Computed values

PdNi₄S₈ (palladium nickel sulfide) (F4̄3m, cubic) / PET-OMat-S (machine-learned potential) / ΔHf -0.28 eV atom⁻¹
RbLiCd₃O₄ (rubidium lithium cadmium oxide) (Cm, monoclinic), (010) surface plane, thickness t = 7.3 Å / HSE / computed bandgap energy 2.27 eV
Pb3SSe2 (C2/c), (010) surface, 6.4 Å film / r2SCAN+rVV10 / surface energy 0.74 J/m^2
ZrRuAl intermetallic (P31m, trigonal), Zn(Al), 1/9 substitution / r²SCAN / ΔE_sub 0.82 eV
ScAu₃ intermetallic (Pmmn, orthorhombic) / TM / DOS near EF (about ±0.2 eV) 0.407 states/eV per atom
Ta₆PdPt intermetallic (Pm3̄, cubic) / N12-SX / computed bandgap energy 0.00 eV
Pt₂Cu₃ intermetallic (C2/m, monoclinic), v(Cu) (q = 0) (site 2 of 2), 30-atom supercell, Cu-rich conditions / PET-OMAD-S (machine-learned potential) / formation enthalpy 1.43 eV
NiCo₂Se₄ (nickel cobalt selenide) (C2/m, monoclinic), (010) surface plane, thickness t = 8.9 Å / GGA-PBEsol / workfunction 5.05 eV
VIr₂ intermetallic (I4₁/amd, tetragonal), (001) surface plane, thickness t = 17.3 Å / GGA-PBEsol / workfunction 5.18 eV
Sr₂SiO₄ (Fddd, orthorhombic) / PBEsol+D3(BJ) (remark: doubtful: it includes the strain energy of another functional's geometry) / ΔHf -3.10 eV atom⁻¹ [expt.: Sr2SiO4 (phase not stated): formation enthalpy = -2305 kJ/mol]
SrPdIn intermetallic (P6̄2m, hexagonal), (101̄0) surface plane, thickness t = 19.6 Å / r²SCAN / surface energy 0.79 J/m^2
Ag₂SiTe₃ (010) surface (P2₁/c, monoclinic), thickness t = 3.6 Å / GGA-PBEsol / surface energy 0.29 J/m^2